r²SCAN run on LaGd2Au2In (space group P-3m1) finished: maximum magnetic moment on an individual atom = 7.15 Bohr magnetons, μ_0M = 0.00 T, magnitude of the spin polarisation P at the Fermi energy = 0.0 %, energy by which FM order is favored over the best competing order = -21 meV per magnetic atom
PBE run on Mg2NiMnO4 (space group P4/mmm) finished: maximum magnetic moment on an individual atom = 3.86 Bohr magnetons, μ_0M = 0.00 T, magnitude of the spin polarisation P at the Fermi energy = 0.0 %, energy by which FM order is favored over the best competing order = -65 meV per magnetic atom
r²SCAN run on SrFe2O4 (space group Cmc21) finished: maximum magnetic moment on an individual atom = 3.48 Bohr magnetons, μ_0M = 0.00 T, energy by which FM order is favored over the best competing order = -446 meV per magnetic atom
r²SCANh run on ScWCl6 (space group Fm-3m) finished: maximum magnetic moment on an individual atom = 1.75 Bohr magnetons, μ_0M = 0.00 T, energy by which FM order is favored over the best competing order = -39 meV per magnetic atom
r²SCAN+U run on Cs2CoO3 (space group C2/m) finished: maximum magnetic moment on an individual atom = 1.98 Bohr magnetons, μ_0M = 0.00 T, energy by which FM order is favored over the best competing order = -1 meV per magnetic atom
r²SCAN run on MgMnO2(OH)2 (space group Pm) finished: maximum magnetic moment on an individual atom = 2.41 Bohr magnetons, μ_0M = 0.00 T, energy by which FM order is favored over the best competing order = -2 meV per magnetic atom
r²SCAN+U run on AgNiMoF6 (space group R3) finished: maximum magnetic moment on an individual atom = 1.77 Bohr magnetons, μ_0M = 0.47 T, energy by which FM order is favored over the best competing order = 2 meV per magnetic atom
r²SCAN+rVV10 run on VNBr2 (space group Pmmn) finished: maximum magnetic moment on an individual atom = 1.77 Bohr magnetons, μ_0M = 0.00 T, energy by which FM order is favored over the best competing order = -166 meV per magnetic atom
r²SCAN+U run on YCu3Cr4O12 (space group Im-3) finished: maximum magnetic moment on an individual atom = 2.21 Bohr magnetons, μ_0M = 0.00 T, energy by which FM order is favored over the best competing order = -120 meV per magnetic atom
r²SCAN run on Sr2NbMoO6 (space group P4/mcc) finished: maximum magnetic moment on an individual atom = 1.21 Bohr magnetons, μ_0M = 0.00 T, energy by which FM order is favored over the best competing order = -286 meV per magnetic atom
PBE run on CsNiBr3 (space group P63/mmc) finished: maximum magnetic moment on an individual atom = 1.41 Bohr magnetons, μ_0M = 0.00 T, energy by which FM order is favored over the best competing order = -5 meV per magnetic atom
r²SCAN run on Mn3AuN (space group Pm-3m) (remark: the magnetic order is undecided) finished: maximum magnetic moment on an individual atom = 3.29 Bohr magnetons, μ_0M = 1.98 T, magnitude of the spin polarisation P at the Fermi energy = 19 %, energy by which FM order is favored over the best competing order = 1.9 meV per magnetic atom
r²SCAN run on MnIrSi (space group Pnma) finished: maximum magnetic moment on an individual atom = 3.86 Bohr magnetons, μ_0M = 0.00 T, magnitude of the spin polarisation P at the Fermi energy = 0.0 %, energy by which FM order is favored over the best competing order = -24 meV per magnetic atom [measured: ordered moment 3.8 μB (for Mn, non-collinear cycloidal magnetic structure, neutron scattering)]
r²SCAN+U run on MnFeCrO4 (space group Imma) finished: maximum magnetic moment on an individual atom = 4.05 Bohr magnetons, μ_0M = 0.46 T, energy by which FM order is favored over the best competing order = -238 meV per magnetic atom [measured: MnFeCrO4 (spinel, Fd-3m): saturation moment per atom 0.0357 μB (4 K)]
r²SCAN run on KMn3CuP3 (space group Pmm2) (remark: the magnetic order is undecided) finished: maximum magnetic moment on an individual atom = 3.70 Bohr magnetons, μ_0M = 0.31 T, magnitude of the spin polarisation P at the Fermi energy = 77 %, energy by which FM order is favored over the best competing order = -211 meV per magnetic atom
r²SCAN+U run on Cr2VO6 (space group Pna21) finished: maximum magnetic moment on an individual atom = 2.14 Bohr magnetons, μ_0M = 0.67 T, energy by which FM order is favored over the best competing order = 24.3 meV per magnetic atom